rock-salt ZrN in Fm-3m
functional: PBEsol
length of lattice vector a: 4.552 Å
theoretical density: 7.410 g/cm3
mean nearest-neighbor separation: 2.276 Å
average distance from Zr to its 6 nearest neighbors: 2.276 Å
experiment: a = 4.577 Å (fcc), density 7.35 g/cm³ (fcc)

InGa3TeSe3 in P3m1, No. 156, (0001) biaxial strain ε_∥ = +2%, ordered-cell indexing
functional: PBE+D3(BJ)
length of lattice vector a: 3.984 Å
unit-cell edge length c: 16.04 Å